Calculated properties

| Formula | Symmetry | Case | Method | Theoretical Eg [eV] |
|---|---|---|---|---|
| KAgSe2 | P4/mbm | - | r²SCAN+rVV10 | 0.7 |
| BiAsO3 | Pnn2 | - | DD-RSH-CAM with spin-orbit coupling | 4.3 |
| MnGeO4 | Pmmm | - | HSE06 | 2.3 |
| ZrW2N4 | P-31m | - | HSE06 | 0.0 |
| Ag2MgSiTe4 | Pmn21 | - | r2SCAN | 1.1 |
| CsCuPTe2Se | P21/c | - | HSE06 | 1.6 |
| Li2Ca7Mg12P12S2 | P3m1 | - | HSE06 | 1.4 |
| spinel MgRh2O4 | Fd-3m | - | HSE06 | 3.1 |
| SrMn2OTe2 | Pmmn | - | r²SCAN+rVV10 | 1.9 |
| Ta2WRe | Fm-3m | - | r2SCAN | 0.0 |
| (NOF2)(BF4) | C2 | - | r²SCAN+rVV10 | 2.4 |
| Mg3Si(BO3)2(CO3)2 | R-3 | - | HSE06 | 7.0 |
| HgTe2 | Pa-3 | NSP calculation | r²SCAN+rVV10 | 0.0 |
| Ir2As | Fm-3m | - | r2SCAN | 0.0 |
| Ca2AlSiAs | P63mc | no spin | HSE06 | 0.4 |
| Cu2MgHfO4 | P2/m | - | HSE06 | 3.4 |